Computed values

Compound & Space group & Case & Theory & Remark & Result \\
\hline
Ba2YB2O6Cl & P21/m, No. 11 & neutral O monovacancy (site 2 of 4), 48-atom cell & RS-DDH & - & computed largest gap near EF 4.501 eV; computed energy of the lowest unoccupied state relative to the highest occupied state 4.501 eV \\
InRhCu10 & Cm, No. 8 & - & optPBE-vdW & doubtful: it includes the strain energy of another functional's geometry & energy relative to the composition-weighted average of RhCu5 and InCu5 in their Amm2 forms -45.86 meV/atom \\